DFT results

We ran rev-vdW-DF2 on Mg3Bi2S2Cl8 (C2/m) (remark: doubtful) and found that its hole effective mass (harmonic mean over directions) is 2.206 m₀. When hexagonal nickel selenide (P6₃/mmc) is calculated with r²SCAN, the compression modulus is 125 GPa. When cubic double perovskite strontium zinc tungstate is calculated with PBE0@PBE, the theoretical bandgap is 5.55 eV. We ran MACE-MPA-0 (machine-learned potential) on NbWMo2 (Fm-3m) and found that its Hill-averaged shear modulus GH is 122.5 GPa, its Hill-averaged Young's modulus is 325.6 GPa, its elastic stiffness coefficient c11 is 570.5 GPa, its elastic stiffness coefficient c12 is 190.7 GPa, its elastic stiffness coefficient c44 is 90.65 GPa and its isotropic Poisson ratio (VRH) is 0.329. We ran EAM (force field) on PtCo (P4/nmm) (remark: without LO-TO splitting) and found that its highest optical phonon frequency at Γ is 273 cm⁻¹. When SrHfN2O8 (P-3) is calculated with DFT-LDA, the theoretical direct gap Eg,dir is 3.871 eV. We ran MACE-MPA-0 (machine-learned potential) on Bi₃Ba₂Au₈As (Pm) (remark: doubtful: it relaxed to a cell whose proportions differ from the given one's by over 8%) and found that its compression modulus is 37 GPa. We ran vdW-DF2 on silver indium selenide (P4₂/m) (+0.5% [100] uniaxial strain) and found that its theoretical direct gap Eg,dir is 2.461 eV. Experiment gives unstrained AgInSe2 (chalcopyrite, I-42d) a band gap of 1.24 eV (direct).